We ran DFT (r2SCAN) on cadmium substituting for gallium in beta-gallium sesquioxide (space group C2/m) (defect with net charge -1 on a six-coordinate (octahedral) Ga site) and found that its Cd off-centering distance d_off is 0.11 angstrom.